Compound; System; Functional; Remark; Reaction barrier measured from the adsorbed reactant [eV]
surface reaction SiHCl_ads → SiCl_ads + H_ads on single-crystal Ru(0001); -; rev-vdW-DF2; this method missed its lab check; 0.01
reaction Me-amd* → CH3NC(CH3)NCH2* + H* on Rh(111); Me-amd: N,N'-dimethylacetamidinate; RPBE//rev-vdW-DF2; -; 0.72
elementary step H2* → 2H* on Mo(321) in the presence of 5.4 SiCl* per nm²; periodic surface cell of 1.11 square nanometres; RPBE//rev-vdW-DF2; "an adsorbed state may be short-lived; it may split as it lands; the layer is metastable"; 0.19
*Ir(CO) → *Ir + *CO on Ir(111); -; optB88-vdW//rev-vdW-DF2; the same calculation in rev-vdW-DF2 missed its lab check; 0.52